{"compound": "reactant complex of the gas-phase abstraction Ru(cod)(CO)3 + H → Ru(cyclo[CH2CH2CHCHCH2CHCHCH])(CO)3 + H2", "system": "doublet; cod: 1,5-cyclooctadiene", "method": "PW6B95-D3(BJ)//ωB97X-D3(BJ)", "remark": "not checked against measurements", "enthalpy relative to the separated reactants at 298 K [kJ/mol]": -115.8}
{"compound": "product complex of the gas-phase ligand exchange Hf(N(CH3)2)4 + Si2H6 → HfH(N(CH3)2)3 + CH3N(CH3)SiH2SiH3", "system": "multiplicity: singlet", "method": "PW6B95-D3(BJ)//ωB97X-D3(BJ)", "remark": "not checked against measurements", "enthalpy relative to the separated reactants at 298 K [kJ/mol]": -10.1}